[RPA@r2SCAN] TiRh3 in P63/mmc, No. 194: formation energy from the elements = -0.61 eV per atom
[HSE06] Co4CuIn5 in P4/mmm, No. 123 (remark: doubtful: it includes the strain energy of another functional's geometry): formation energy from the elements = 0.12 eV per atom
[r2SCAN] K3NaAu2Sb2 in Pm, No. 6: formation energy from the elements = -0.59 eV per atom
[SevenNet-0 (machine-learned potential)] SrRhCoSnSi in Imm2: formation energy from the elements = -0.60 eV per atom
[optB86b-vdW] C10H12P2 in P-1, No. 2 (remark: doubtful: it includes the strain energy of another functional's geometry): formation energy from the elements = 0.01 eV per atom
[SevenNet-0 (machine-learned potential)] Mn3CoNi12 in P4/mmm, No. 123: formation energy from the elements = -0.04 eV per atom
[r2SCAN] RhCu5 in R32, No. 155: formation energy from the elements = 0.03 eV per atom
[LDA] CrNi3S4 in P-43m, No. 215: formation energy from the elements = -0.70 eV per atom
[RPA@r2SCAN] Sc2PtCu2 in I4/mmm, No. 139: formation energy from the elements = -0.67 eV per atom
[r2SCAN+rVV10] HfZrNb2O8 in Cm (remark: doubtful: it includes the strain energy of another functional's geometry): formation energy from the elements = -3.31 eV per atom
[LDA] VGa4 in Im-3m, No. 229 (remark: doubtful: it includes the strain energy of another functional's geometry): formation energy from the elements = -0.05 eV per atom
[HSE06] Ga4Fe4N in I4/mmm, No. 139 (remark: doubtful: it includes the strain energy of another functional's geometry): formation energy from the elements = 0.45 eV per atom
[SevenNet-l3i5 (machine-learned potential)] Ni2RhAl5 in P2: formation energy from the elements = -0.55 eV per atom
[r2SCAN] RaSr2PdO5 in Immm: formation energy from the elements = -2.26 eV per atom
[r2SCAN] La2CoCuGe2 in P-6m2, No. 187: formation energy from the elements = -0.61 eV per atom
[RPA@r2SCAN] distrontium iridium tetroxide in I4/mmm, No. 139: formation energy from the elements = -2.12 eV per atom